Simulation summary

Compound, Case, Theory, Remark, "Domain wall width (2ξ, tanh profile) [Å]"
the 180° domain wall on (11-20) in R3c LiTaO3, "the Y wall, at +2% biaxial strain across the polar axis", r2SCAN+rVV10, -, 2.9
180° ferroelectric domain wall on (100) in tetragonal PbTiO3, -, r2SCAN meta-GGA, the same calculation in r2SCAN+rVV10 missed its lab check, 2.2
180° ferroelectric domain wall on (110) in tetragonal BaTiO3, "-2% epitaxial strain, polar axis along the film normal", r2SCAN+rVV10, this method missed its lab check, 3.1
the 180° domain wall on (110) in tetragonal KNbO3, at -3% biaxial strain across the polar axis, r2SCAN meta-GGA, the same calculation in r2SCAN+rVV10 missed its lab check, 2.8
"LiNbO3 (space group R3c), 180° domain boundary on (11-20)", "ferroelectric Y wall, ε11 = ε22 = +3% (3 ∥ polar axis)", r2SCAN meta-GGA, -, 2.7